Simulation summary

Q: What does PET-OMAD-S (machine-learned potential) give for a (110) slab of In3Sn2 [C2/m, #12] (thickness t = 9.2 Å)?
A: The surface energy per unit area is 0.42 J/m^2.

Q: What does PET-OMAD-S (machine-learned potential) give for a (11-20) slab of As3Ga2In3P2 [R3m, #160] (thickness t = 6.2 Å)?
A: The surface energy per unit area is 0.65 J/m^2.

Task: estimate the PBE0@PBE result for CdZnTe2 [P3m1].
Answer: theoretical lowest direct bandgap 2.186 eV

Task: estimate the DFT (LDA) result for a neutral Se vacancy in B2CSe [R3m] (28-atom cell, from the pure elements) (remark: doubtful: it includes the strain energy of another functional's geometry).
Answer: defect formation enthalpy ΔHf 1.24 eV

Task: estimate the r2SCANh result for Ag_Cd in CdMgS2 [P3m1, #156] (site fraction 1/9).
Answer: theoretical maximum gap around the Fermi energy 2.292 eV, theoretical occupied-unoccupied gap 0.365 eV, total magnetic moment per cell 1 Bohr magnetons and maximum local spin moment 0.192 Bohr magnetons

Task: estimate the DFT-PBEsol result for H_i[0] in MoO8Pb2W [I-4, #82] (supercell of 24 atoms).
Answer: maximum atomic displacement in the host lattice 0.516 Å

Q: What does PET-OMat-S (machine-learned potential) give for a (001) slab of pyrite-type palladium diselenide (thickness t = 9.4 Å)?
A: The surface energy per unit area is 0.20 J/m^2.

Task: estimate the DFT-PBE result for a (001) slab of orthorhombic platinum silicide (thickness t = 12.0 Å).
Answer: mean density of states in a window of roughly ±0.2 eV centred on EF 0.299 states/eV per atom

Q: What does DFT-PBE give for Bi substituting for Te in HgZnSeTe [Pmm2] (1 in 8)?
A: The energy of substitution is 1.44 eV.

Q: What does DFT-r2SCAN give for Ga_Ge in Ge2Sc2Te5 [P-3m1, #164] (site fraction 1/8) (remark: doubtful: it includes the strain energy of another functional's geometry)?
A: The energy of substitution is -0.35 eV.

Task: estimate the DFT-PBE result for a (10-10) slab of CdPbTe2 [R-3m, #166] (thickness t = 6.5 Å).
Answer: ionization potential 4.74 eV

Task: estimate the DFT-PBE result for Fe_Ti in a sheet of titanium(III) chloride (TiCl3) (site fraction 1/8) (remark: doubtful: the moment doesn't fit the electron count, so bands are partly filled on this k-mesh).
Answer: total magnetic moment per cell 10.12 Bohr magnetons and maximum local spin moment 3.533 Bohr magnetons

Task: estimate the DFT-PBE result for In3P2Sb [Imm2, #44].
Answer: length of lattice vector a 4.366 Å, unit cell dimension b 13.11 Å, c lattice constant 6.178 Å, mass per unit volume 4.960 g/cm3, average nearest-neighbour interatomic distance 2.626 Å and shortest interatomic distance 2.588 Å

Q: What does LAK give for AsGe2Mg2P3 [C2, #5]?
A: The directionally averaged hole effective mass (harmonic mean) is 0.307 m_0.

Task: estimate the DFT-r2SCAN result for zirconium ruthenium phosphide (ZrRuP) [P31m, #157].
Answer: length of lattice vector a 6.449 Å and c lattice constant 3.805 Å

Task: estimate the DFT-PBE result for Va_Al[0] (6-fold site) in Al2Ga2GeO8 [Cm, #8] (supercell of 26 atoms).
Answer: total magnetic moment per cell 2.998 Bohr magnetons and maximum local spin moment 0.561 Bohr magnetons

Task: estimate the DFT-PBEsol result for the (001) surface of KO4I [I41/a] (13.0 Å film) (remark: doubtful: it includes the strain energy of another functional's geometry).
Answer: surface energy per unit area 0.16 J/m^2

Q: What does PBE+D3(BJ) give for Sb_Ti in HfSe4Ti [P-3m1, #164] (site fraction 1/4)?
A: The energy of substitution is 2.96 eV.

Q: What does DFT-r2SCAN give for PbMgSe2 [R-3m]?
A: The formation energy is -1.02 eV atom⁻¹.

Task: estimate the DFT-r2SCAN result for Va_Ti[0] (site 2 of 3) in PtSi4Ti3 [Pm, #6] (supercell of 32 atoms).
Answer: mean density of states in a window of roughly ±0.4 eV centred on EF 0.501 states/eV per atom

Task: estimate the DFT-PBE result for InTe [P63/mmc].
Answer: mean density of states in a window of roughly ±0.2 eV centred on EF 0.361 states/eV per atom

Q: What does PBE+D3(BJ) give for the (10-10) surface of NiAs-type SnCu [P63/mmc] (14.2 Å film)?
A: The vacuum work function is 4.22 eV.

Task: estimate the DFT-PBEsol result for monoclinic GaAlO3 [C2/m].
Answer: length of lattice vector a 12.11 Å, unit cell dimension b 3.000 Å, c lattice constant 5.718 Å, mass per unit volume 4.759 g/cm3, average nearest-neighbour interatomic distance 1.808 Å and interaxial angle β in the conventional cell 103.5 deg

Task: estimate the DFT-PBEsol result for a (010) slab of NiPtSi2Ti2 [P21/m, #11] (thickness t = 3.7 Å).
Answer: surface energy per unit area 2.43 J/m^2